Q: What does DFT (PBEsol) give for CsB3S5 in P1 (+1.5% uniaxial strain along [100])?
A: The hole mass (harmonic mean over directions) is 1.856 m_e, the energy relative to the unstrained cell is 0.808 meV/atom and the uniaxial stress, positive in tension is 0.778 GPa.

Q: What does r2SCAN meta-GGA give for MnFe$_{15}$ in No. 221?
A: The net moment is 2.74 μB/atom.

Task: estimate the DFT (PBEsol) result for Ti4AlSn in P-6m2.
Answer: reflectance at 589 nm 56.19 %, refractive index at 589 nm 3.303, extinction coefficient at 589 nm 3.412, refractive index at 193 nm 1.864 and extinction coefficient at 193 nm 2.352

Task: estimate the PET-OMat-S (machine-learned potential) result for MoIr$_{7}$ in No. 187 (at the lattice parameters of MoCo$_{7}$).
Answer: elastic constant C44 356.9 GPa, Poisson's ratio (Hill average) 0.322, longitudinal speed of sound in a polycrystal 7.914 km/s, transverse speed of sound in a polycrystal 4.059 km/s and elastic Debye temperature 605.8 K

Task: estimate the PET-OMat-S (machine-learned potential) result for Hf$_{3}$RuRh$_{2}$ in No. 123 (at 16 gigapascals).
Answer: volume 16.0 Å³/atom

Task: estimate the r2SCAN+rVV10 result for GeClBr in No. 12.
Answer: mean electron mass 0.46 m_e

Q: What does DFT (PBEsol) give for CrPt3 in I4/mmm (spins alternating (110) planes)?
A: The density is 18.36 g/cm³ and the mean distance to the nearest neighbour is 2.714 Å.

Task: estimate the r2SCAN meta-GGA result for WFeCo$_{4}$Al$_{2}$ in No. 166.
Answer: volume 12.0 Å³/atom

Task: estimate the SG4 result for C$_{10}$H$_{4}$Bi$_{2}$S$_{2}$ in No. 14 ((001) in-plane biaxial strain of -1%).
Answer: density of states within about 0.4 eV of the Fermi level 0.093 states/eV per atom

Task: estimate the DFT (PBEsol) result for Mn$_{2}$CoAl in No. 216 ((110) in-plane biaxial strain of -1.5%) (remark: doubtful).
Answer: largest spin moment on one atom 2.327 μB, energy relative to the unstrained cell 7.076 meV/atom and mean in-plane stress, positive in tension -6.808 GPa

Q: What does r2SCAN meta-GGA give for TaNb$_{2}$Ru$_{8}$Co in No. 8 ((001) in-plane biaxial strain of -1.5%)?
A: The calculated band gap is 0.00 eV.

Task: estimate the PET-OMat-S (machine-learned potential) result for Pd$_{3}$FePt$_{4}$ in No. 123.
Answer: elastic constant C44 67.58 GPa, Poisson's ratio (Hill average) 0.365, longitudinal speed of sound in a polycrystal 4.025 km/s, transverse speed of sound in a polycrystal 1.855 km/s and elastic Debye temperature 251.9 K

Q: What does r2SCAN meta-GGA give for Zr2MnIr2RuAl2 in P-4m2?
A: The net moment is 0.47 μB/atom.

Q: What does BEEF-vdW give for ordered HgSe$_{0.8}$Te$_{0.2}$ in No. 156 (-0.5% axial strain in the [0001] direction)?
A: The energy relative to the unstrained cell is 0.121 meV/atom and the uniaxial stress, positive in tension is -0.237 GPa.

Q: What does rev-vdW-DF2 give for Ta$_{2}$MoS$_{4}$Se$_{2}$ in No. 187 ((0001) in-plane biaxial strain of +3%)?
A: The density of states within about 0.2 eV of the Fermi level is 0.630 states/eV per atom, the energy relative to the unstrained cell is 24.33 meV/atom and the mean in-plane stress, positive in tension is 6.327 GPa.

Q: What does PET-MAD-S 1.6+D3(BJ) (machine-learned potential) give for Bi2OTe2 in P4/nmm (at 2 GPa)?
A: The volume is 26.9 Å³/atom.

Q: What does r2SCAN+rVV10 give for Si$_{2}$H$_{7}$NS in No. 9 ((001) in-plane biaxial strain of +0.75%) (remark: doubtful)?
A: The hole mass (harmonic mean over directions) is 1.798 m_e.

Q: What does HISS give for Hf$_{3}$TaAu$_{8}$ in No. 71?
A: The density of states within about 0.4 eV of the Fermi level is 0.281 states/eV per atom.

Task: estimate the r2SCAN meta-GGA result for MnFe$_{6}$Co in No. 25.
Answer: density 7.811 g/cm³, mean distance to the nearest neighbour 2.454 Å, lattice constant a 2.870 Å, lattice constant b 4.083 Å, lattice constant c 8.145 Å and mean distance from the Co site to its 8 nearest neighbours 2.468 Å

Task: estimate the DFT (PBEsol) result for Nb$_{3}$Co$_{4}$Ag in No. 156.
Answer: volume 14.0 Å³/atom

Task: estimate the DD-r2SCANH result for CO2-III in Cmce (at 6 GPa).
Answer: calculated smallest direct gap 12.45 eV

Task: estimate the MACE-MPA-0 (machine-learned potential) result for Ca2CuInO3S in P4/nmm.
Answer: energy of formation -1.84 eV/atom

Q: What does r2SCAN meta-GGA give for CrOF$_{2}$ in No. 123 (remark: not the ground state)?
A: The volume is 12.9 Å³/atom.

Q: What does DFT (PBEsol) give for RuPtP in No. 216 ((110) in-plane biaxial strain of -0.5%)?
A: The volume is 14.1 Å³/atom.

Task: estimate the r2SCAN meta-GGA result for Ba6SnO8 in Fm-3m (remark: doubtful).
Answer: hole mass (harmonic mean over directions) 1.116 m_e

Q: What does PET-MAD-S 1.6 (machine-learned potential) give for SbGa$_{3}$Se$_{4}$Te$_{2}$ in No. 8 (-0.8% axial strain in the [100] direction)?
A: The energy relative to the unstrained cell is 0.281 meV/atom and the uniaxial stress, positive in tension is -0.379 GPa.

Task: estimate the r2SCAN meta-GGA result for BaSr2Ca3O6 in C2.
Answer: mean electron mass 0.46 m_e

Q: What does rev-vdW-DF2 give for ordered W$_{0.5}$Mo$_{0.5}$S$_{0.5}$Se$_{1.5}$ in No. 6 (-1.6% axial strain in the [010] direction)?
A: The hole mass (harmonic mean over directions) is 0.974 m_e, the energy relative to the unstrained cell is 3.175 meV/atom and the uniaxial stress, positive in tension is -3.153 GPa.

Q: What does r2SCAN meta-GGA give for Na4MgSi2Se6 in C2 (-2% uniaxial strain along [100])?
A: The mean electron mass is 0.75 m_e.

Task: estimate the PET-OMat-S (machine-learned potential) result for MnAlSi in No. 129.
Answer: shear modulus (Hill average) 67.61 GPa, Young's modulus (Hill average) 175.0 GPa, elastic constant C11 210.5 GPa, elastic constant C12 107.1 GPa, elastic constant C13 84.17 GPa and elastic constant C33 313.7 GPa

Q: What does DFT (PBEsol) give for MgLi2SnSe4 in I-4?
A: The volume is 25.6 Å³/atom.

Q: What does DFT (PBEsol) give for Sc$_{2}$Au$_{2}$Cd$_{3}$ in No. 12 (remark: doubtful: it relaxed to a cell whose proportions differ from the given one's by over 8%)?
A: The density of states within about 0.2 eV of the Fermi level is 0.445 states/eV per atom.